First-principles data

DFT-r2SCAN gives ThCd3 (space group P63/mmc) a closest Cd–Cd contact distance of 3.07 Å and a shortest Th–Cd distance of 3.24 Å.
DFT-r2SCAN predicts that KRaAmWO₆ (space group F4̄3m) has a shortest W–O distance of 1.93 Å, a shortest Am–O distance of 2.33 Å, a shortest K–O distance of 3.02 Å and a shortest Ra–O distance of 3.02 Å.
DFT-r2SCAN predicts that Ni₆RhGa (space group C2/m) has a shortest Ni–Ga distance of 2.49 Å, a closest Ni–Ni contact distance of 2.50 Å and a shortest Ni–Rh distance of 2.52 Å.
DFT-r2SCAN predicts that Am₂O₂Se (space group P3̄m1) has a shortest Am–O distance of 2.33 Å and a shortest Am–Se distance of 3.03 Å.
DFT-r2SCAN gives sodium orthostannate (space group Cmcm) a shortest Sn–O distance of 1.96 Å and a shortest Na–O distance of 2.24 Å.
DFT-r2SCAN gives La₆Zn₂₃Ge (space group Fm3̄m) a closest Zn–Zn contact distance of 2.69 Å and a shortest La–Ge distance of 2.95 Å.
DFT-r2SCAN gives Tb₂Ni₃B₆ (space group Cmmm) a closest B–B contact distance of 1.74 Å, a shortest Ni–B distance of 2.13 Å and a shortest Tb–B distance of 2.73 Å.
DFT-r2SCAN gives Sc6PtAs2 (space group P-62m) a shortest Sc–Pt distance of 2.69 Å and a shortest Sc–As distance of 2.81 Å.
r2SCAN+rVV10 gives La4TeS3 (space group P63/mmc) a shortest La–S distance of 2.91 Å and a shortest La–Te distance of 3.27 Å.
r2SCAN+rVV10 predicts that InSn4Se5 (space group Immm) has a shortest In–Se distance of 2.96 Å and a shortest Sn–Se distance of 2.97 Å.
r2SCAN+U+rVV10 gives Hg₃VS₂F₆ (space group C2/m) a shortest V–F distance of 1.80 Å and a shortest Hg–S distance of 2.37 Å.
DFT-r2SCAN gives CrRh₂ (space group Cmcm) a closest Rh–Rh contact distance of 2.63 Å and a shortest Cr–Rh distance of 2.65 Å.
DFT-r2SCAN gives NbFe₄In (space group F4̄3m) a closest Fe–Fe contact distance of 2.45 Å, a shortest Fe–In distance of 2.88 Å and a shortest Nb–Fe distance of 2.88 Å.
DFT-r2SCAN predicts that ScPd₃Ga₃ (space group R3̄) has a shortest Pd–Ga distance of 2.53 Å and a shortest Sc–Pd distance of 2.77 Å.
DFT-r2SCAN predicts that LaPd₃As₂ (space group C2/m) has a shortest Pd–As distance of 2.42 Å and a shortest La–As distance of 3.17 Å.
DFT-r2SCAN predicts that Ba₂Al₃ (space group C2/c) has a closest Al–Al contact distance of 2.70 Å and a shortest Ba–Al distance of 3.50 Å.
DFT-r2SCAN gives LuZn₃As₃ (space group P6₃/mmc) a shortest Zn–As distance of 2.36 Å and a shortest Lu–As distance of 2.88 Å.
DFT-r2SCAN gives MoPd₅ (space group Cmmm) a closest Pd–Pd contact distance of 2.70 Å and a shortest Mo–Pd distance of 2.71 Å.
DFT-r2SCAN gives FeRu4ZnGa2 (space group P4/mmm) a shortest Fe–Ru distance of 2.57 Å, a shortest Ru–Ga distance of 2.57 Å and a shortest Ru–Zn distance of 2.60 Å.
DFT-r2SCAN gives Pd₁₄PtZn (space group P4/mmm) a closest Pd–Pd contact distance of 2.74 Å, a shortest Pd–Zn distance of 2.74 Å and a shortest Pd–Pt distance of 2.75 Å.
r2SCAN+rVV10 gives Cs₂SrEuSb₂ (space group P4̄m2) a shortest Eu–Sb distance of 3.29 Å, a shortest Sr–Sb distance of 3.29 Å and a shortest Cs–Sb distance of 3.84 Å.
r2SCAN+U predicts that KSrNpCl₆ (space group P3̄1c) has a shortest Np–Cl distance of 2.77 Å, a shortest Sr–Cl distance of 2.90 Å and a shortest K–Cl distance of 3.17 Å.
DFT-r2SCAN gives TiNi7 (space group P-6m2) a closest Ni–Ni contact distance of 2.42 Å and a shortest Ti–Ni distance of 2.50 Å.
DFT-r2SCAN gives Y₃Co₂ (space group Cmmm) a closest Co–Co contact distance of 2.25 Å and a shortest Y–Co distance of 2.91 Å.
r2SCAN+rVV10 gives Na₂TlNp₃Se₆ (space group C2/m) a shortest Np–Se distance of 2.91 Å, a shortest Na–Se distance of 3.11 Å and a shortest Tl–Se distance of 3.18 Å.
DFT-r2SCAN predicts that Ta₂Nb₄In₃C₃ (space group C2/c) has a shortest Ta–C distance of 2.17 Å, a shortest Nb–C distance of 2.20 Å and a shortest Nb–In distance of 3.02 Å.
DFT-r2SCAN predicts that BaAu3GaAl (space group Cmcm) has a shortest Au–Al distance of 2.47 Å, a shortest Au–Ga distance of 2.50 Å and a shortest Ba–Au distance of 3.33 Å.
DFT-r2SCAN predicts that K₂Sr₂NpO₆ (space group C2/m) has a shortest Np–O distance of 2.07 Å, a shortest Sr–O distance of 2.48 Å and a shortest K–O distance of 2.74 Å.
DFT-r2SCAN predicts that Hf3Cu (space group P4/mmm) has a shortest Hf–Cu distance of 2.82 Å and a closest Hf–Hf contact distance of 3.12 Å.
r2SCAN+rVV10 predicts that C₁₄H₁₁ClN₂O₄S (space group P2₁) has a shortest H–O distance of 0.99 Å, a shortest H–N distance of 1.01 Å, a shortest C–H distance of 1.08 Å, a shortest C–O distance of 1.23 Å, a closest C–C contact distance of 1.38 Å and a shortest O–S distance of 1.45 Å.
r2SCAN+rVV10 predicts that Cs2PbMgBr6 (space group Fm-3m) has a shortest Mg–Br distance of 2.65 Å, a shortest Pb–Br distance of 2.95 Å and a shortest Cs–Br distance of 3.97 Å.
DFT-r2SCAN predicts that VNi8B2 (space group C2/m) has a shortest Ni–B distance of 2.00 Å and a shortest V–Ni distance of 2.33 Å.